First-principles data

HSE06 run on La3HfSc2Ga6 [Cmmm, orthorhombic] finished: density of states N(E) averaged over approximately EF ± 0.4 eV = 0.465 states/eV per atom, highest Γ-point phonon frequency of the simulation cell = 225.6 cm⁻¹
BEEF-vdW run on Ti2Nb2SeS [Imma, orthorhombic], strained +1.12% in shear between [010] and [001] finished: density of states N(E) averaged over approximately EF ± 0.4 eV = 0.668 states/eV per atom, E_strained − E_unstrained = 0.150 meV atom⁻¹, shearing stress = 0.215 GPa
r²SCAN+rVV10 run on Co5Si [P2/m, monoclinic] finished: density of states N(E) averaged over approximately EF ± 0.4 eV = 0.761 states/eV per atom, spin polarization ratio near the Fermi energy = -56.53 %, largest atomic spin magnetic moment = 1.747 μB
vdW-DF-cx run on Ir6Cu3MgZn2 [Cmm2, orthorhombic] finished: density of states N(E) averaged over approximately EF ± 0.4 eV = 0.728 states/eV per atom
LDA run on Ta2Nb2Mo3Pt [Pmmm, orthorhombic] finished: density of states N(E) averaged over approximately EF ± 0.4 eV = 0.700 states/eV per atom
AM05 run on Sr2Mg2Ag4Al3In [Cm, monoclinic] finished: density of states N(E) averaged over approximately EF ± 0.4 eV = 0.413 states/eV per atom
PBEsol run on Ta5NbSi2 [P-4m2, tetragonal] finished: density of states N(E) averaged over approximately EF ± 0.4 eV = 0.944 states/eV per atom, highest Γ-point phonon frequency of the simulation cell = 268.2 cm⁻¹
r²SCAN+rVV10 run on Hf2Zr2VMoNi2 [I4mm, tetragonal] finished: density of states N(E) averaged over approximately EF ± 0.4 eV = 0.822 states/eV per atom, spin polarization ratio near the Fermi energy = -12.83 %, largest atomic spin magnetic moment = 2.143 μB
LDA run on CaFeC [P4/nmm, tetragonal] finished: density of states N(E) averaged over approximately EF ± 0.4 eV = 0.621 states/eV per atom
r²SCAN run on Zr8Pt2AgAu [I4/mmm], -1.6% biaxial strain in the (100) plane finished: density of states N(E) averaged over approximately EF ± 0.4 eV = 0.590 states/eV per atom, E_strained − E_unstrained = 5.742 meV atom⁻¹, average in-plane stress (tensile positive) = -2.802 GPa
PBEsol run on K3HfZr2Te6 [Cm, monoclinic] (remark: doubtful: it relaxed to a cell whose proportions differ from the given one's by over 8%) finished: density of states N(E) averaged over approximately EF ± 0.4 eV = 0.475 states/eV per atom, Voigt–Reuss–Hill shear modulus = 20.93 GPa, E_VRH = 53.05 GPa, highest Γ-point phonon frequency of the simulation cell = 216.3 cm⁻¹, energy of mixing ΔE_mix (reference states: KZrTe2 and KHfTe2, both in space group R3m) = -1.581 meV atom⁻¹, Hill-averaged Poisson ratio = 0.267
PBEsol run on Ti3Pd [Pm-3n, cubic] finished: density of states N(E) averaged over approximately EF ± 0.4 eV = 1.304 states/eV per atom, highest Γ-point phonon frequency of the simulation cell = 293.2 cm⁻¹
PBEsol run on SnSi11 [P3m1, trigonal], with the lattice vectors of GeSi11 finished: density of states N(E) averaged over approximately EF ± 0.4 eV = 0.109 states/eV per atom
r²SCAN+D3(BJ) run on Cd3Al3Sb3SO2 [Cm, monoclinic] finished: density of states N(E) averaged over approximately EF ± 0.4 eV = 0.113 states/eV per atom
PBEsol run on VFe3O6 [R3] (remark: not the ground state) finished: density of states N(E) averaged over approximately EF ± 0.4 eV = 0.663 states/eV per atom, spin polarization ratio near the Fermi energy = -51.49 %, Voigt–Reuss–Hill shear modulus = 65.95 GPa, E_VRH = 176.9 GPa, largest atomic spin magnetic moment = 3.643 μB, Hill-averaged Poisson ratio = 0.341
TM run on Zr6CB5 [P4/mmm, tetragonal], with the lattice vectors of Zr6CN5 finished: density of states N(E) averaged over approximately EF ± 0.4 eV = 0.466 states/eV per atom